Computed values

tetragonal ordered Pt₃In₀.₅Al₀.₅ (P4/mmm) / DFT (r2SCAN) / DOS within ~0.2 eV of E_F 0.704 states/eV per atom / polycrystalline shear modulus in the Voigt-Reuss-Hill approximation 75.76 GPa / VRH-averaged elastic modulus E 205.0 GPa / elastic constant C11 301.1 GPa / elastic constant C12 206.7 GPa / elastic constant C13 191.4 GPa
Cd2Zn5S4Se3 (R3m) / optPBE-vdW (remark: doubtful: it includes the strain energy of another functional's geometry) / ΔH_f -0.76 eV atom⁻¹
MoW3Te8 (P-1) / MACE-MPA-0 (machine-learned potential) (remark: doubtful: it includes the strain energy of another functional's geometry) / energy per atom referenced to the Pm atomic arrangement -1.558 meV per atom
hexagonal Mg₄IrPtAl₂ intermetallic (P6̄m2), under biaxial strain of -2% in the (0001) plane / hybrid DFT (HSE06) / computed bandgap energy 0.00 eV